Li2ZnSiSe2Te2 in No. 5 / hybrid DFT (HSE06) / computed energy band gap: 2.32 eV